Q: What does HSE06@PBE give for ordered Cd$_{0.75}$Zn$_{0.25}$S (space group Pmm2, #25)?
A: The computed electronic band gap is 2.09 eV.